* Rb2Sr4PbBi2 [I4/mmm]: r2SCAN density 4.54 g/cm³, energy above competing phases -13 meV/atom, cohesive energy 2.59 eV/atom
* VIr7 [P4/mmm]: PBE density 20.26 g/cm³, cohesive energy 7.31 eV/atom, states at Fermi level 0.89 per eV per atom
* BiIrS [P213]: r2SCAN+D3 density 12.34 g/cm³, energy above competing phases -54 meV/atom [measured: density 12.41 g/cm³ (pyrite type, 298 K, ordered, X-ray density)]
* CrV2N3 [R-3m], non-spin-polarized: PBE density 6.43 g/cm³, cohesive energy 6.03 eV/atom, states at Fermi level 0.36 per eV per atom
* Al3VO6 [P-1]: r2SCAN+U density 4.24 g/cm³
* Sr4Ag2C6Se5 [P321]: r2SCAN density 4.79 g/cm³, energy above competing phases 49 meV/atom, cohesive energy 5.28 eV/atom
* CaNiIn3 [Pnma]: r2SCAN density 6.62 g/cm³, energy above competing phases 51 meV/atom, cohesive energy 3.18 eV/atom, states at Fermi level 0.33 per eV per atom
* Ta2Ni3Si [P63/mmc], no spin: r2SCAN density 12.30 g/cm³, cohesive energy 6.24 eV/atom, states at Fermi level 1.204 per eV per atom